Calculated properties

| Compound | Symmetry | Case | Method | Remark | Cu self-force constant (same in all directions) [eV/Å²] |
|---|---|---|---|---|---|
| 3C-SiC | F-43m | Cu on C's site, neutral, 3 unpaired electrons | DFT-PBEsol | its small supercell probably lowers the symmetry; from a small supercell, whose images affect the defect strongly | 16.7 |